Computed values

Compound & Symmetry & System & Theory & Result \\
\hline
Ta₆Co₆Si & P6₃/mmc, #194 & - & r²SCAN+DMFT at 600 K with a fixed double counting, paramagnetic & DMFT bandgap Eg in the PM phase 0.0 eV; mass renormalisation factor within DMFT 1.20; Sommerfeld parameter γ per f.u. in dynamical mean-field theory (DMFT) 25.9 mJ/(mol K²); largest single-axis instantaneous local moment from dynamical mean-field theory 1.41 μB; largest long-lived local moment of the paramagnet along a single axis from dynamical mean-field theory 0.10 μB \\
Ti₂MoFe₄Sn & P4/mmm, #123 & (001) slab & r²SCAN & surface energy 1.72 J/m² \\
Ti₄MnCo₃ & Im-3m, #229 & - & r²SCAN & compression modulus 158 GPa \\
Cu2OsTaO6 & R-3 & - & r²SCAN+U & energy above the convex hull of competing phases 73 meV per atom; density of states at the Fermi level 0.06 per eV per atom \\